Computed values

DFT (PBEsol) predicts that Ga substituting for B (site 4 of 4) in W3CrB4 (P1) (1 in 16) has an electronic DOS in a window of about ±0.4 eV centered on the Fermi energy of 0.425 states/eV per atom.
DFT (PBEsol) gives neutral Siᵢ in La₃Pt₂Si₄ (C2/m) (cell size N_atoms = 27) an electronic DOS in a window of about ±0.4 eV centered on the Fermi energy of 0.548 states/eV per atom.
DFT (r2SCAN) predicts that Si substituting for Ga (site 1 of 5) in Ba2CuGa7 (Cmm2) (1 in 21) (remark: doubtful) has an electronic DOS in a window of about ±0.4 eV centered on the Fermi energy of 0.317 states/eV per atom.
r²SCAN+rVV10 predicts that Y4FeGa12 (Im-3m) (remark: doubtful) has an electronic DOS in a window of about ±0.4 eV centered on the Fermi energy of 0.297 states/eV per atom and a spin polarization ratio near the Fermi energy of -28.54 %.
DFT (LDA) gives Ni₅AlSeS (Cmcm) an electronic DOS in a window of about ±0.4 eV centered on the Fermi energy of 0.547 states/eV per atom.
DFT (LDA) gives In_{Si} in HfWSi (Pnma) (1 out of 8) an electronic DOS in a window of about ±0.4 eV centered on the Fermi energy of 0.373 states/eV per atom.
DFT (LDA) gives neutral V_{Al} (site 4 of 4) in Ni₃Al₈ (C2/m) (cell size N_atoms = 33) an electronic DOS in a window of about ±0.4 eV centered on the Fermi energy of 0.477 states/eV per atom.
GAM gives Bi substituting for Al in Pt3Al (P4/mbm) (1 in 8) an electronic DOS in a window of about ±0.4 eV centered on the Fermi energy of 0.563 states/eV per atom.
DFT (PBEsol) gives neutral V_{Co} in Co₃AuN (Pm3̄m) (cell size N_atoms = 35) an electronic DOS in a window of about ±0.4 eV centered on the Fermi energy of 1.065 states/eV per atom, a spin polarization ratio near the Fermi energy of -62.90 %, a net magnetic moment of the simulation cell (spin only) of 27.87 μB and a max. atomic spin moment ms of 1.383 μB.
rev-vdW-DF2 gives Ru₄SeCl₉Br₂ (Cm) (close dopant pair) an electronic DOS in a window of about ±0.4 eV centered on the Fermi energy of 0.640 states/eV per atom.
DFT (r2SCAN) gives Pt_{Cu} in CuIn₅ (I4/mcm) (1 out of 4) an electronic DOS in a window of about ±0.4 eV centered on the Fermi energy of 0.323 states/eV per atom.
optB88-vdW predicts that Bi_{Nb} in A15 Nb₃Ir (1 out of 24) has an electronic DOS in a window of about ±0.4 eV centered on the Fermi energy of 0.765 states/eV per atom.
r²SCAN-L predicts that As_{Sb} (9-fold site) in BaPd₆Sb₄ (P6̄m2) (1 out of 12) has an electronic DOS in a window of about ±0.4 eV centered on the Fermi energy of 0.502 states/eV per atom.
rev-vdW-DF2 gives CaZnIn₅ (P4/mmm) an electronic DOS in a window of about ±0.4 eV centered on the Fermi energy of 0.425 states/eV per atom.
hybrid DFT (HSE06) gives neutral Srᵢ in Ba₅Sr₄ (I4/mmm) (cell size N_atoms = 27) an electronic DOS in a window of about ±0.4 eV centered on the Fermi energy of 1.200 states/eV per atom.
DFT (PBEsol) gives neutral V_{Nb} (site 4 of 5) in Nb₅WC₂N₄ (P3m1) (cell size N_atoms = 48) an electronic DOS in a window of about ±0.4 eV centered on the Fermi energy of 0.274 states/eV per atom.
DFT (PBEsol) predicts that Au substituting for Zn in Ir2CoZn (Cm) (1 in 9) has an electronic DOS in a window of about ±0.4 eV centered on the Fermi energy of 0.979 states/eV per atom, a spin polarization ratio near the Fermi energy of -15.41 %, a net magnetic moment of the simulation cell (spin only) of 19.45 μB and a max. atomic spin moment ms of 1.736 μB.
DFT (r2SCAN) gives Pd5Au4Ag2 (P-1) (remark: doubtful) an electronic DOS in a window of about ±0.4 eV centered on the Fermi energy of 0.503 states/eV per atom.
hybrid DFT (HSE06) predicts that Pd_{Hf} in rock salt HfC (1 out of 16) has an electronic DOS in a window of about ±0.4 eV centered on the Fermi energy of 0.090 states/eV per atom.
DFT (r2SCAN) gives Sc₂Rh₅ZnB₂ (P4/mbm) an electronic DOS in a window of about ±0.4 eV centered on the Fermi energy of 0.353 states/eV per atom.
r²SCAN+SOC predicts that Zr₄Cu₄AlGa₃ (P4̄3m) has an electronic DOS in a window of about ±0.4 eV centered on the Fermi energy of 0.193 states/eV per atom.
r²SCAN+SOC gives RuRhCrFeP₄ (Pm) an electronic DOS in a window of about ±0.4 eV centered on the Fermi energy of 0.468 states/eV per atom, a max. atomic spin moment ms of 0.880 μB and a max. abs. orbital moment on a single atom of 0.017 μB.
HISS gives neutral V_{Pt} (site 3 of 3) in La₂Pt₄ZnGa₃ (P4̄m2) (cell size N_atoms = 30) an electronic DOS in a window of about ±0.4 eV centered on the Fermi energy of 0.500 states/eV per atom.
SCAN+rVV10 gives PdAu₂In (I4̄m2) an electronic DOS in a window of about ±0.4 eV centered on the Fermi energy of 0.348 states/eV per atom.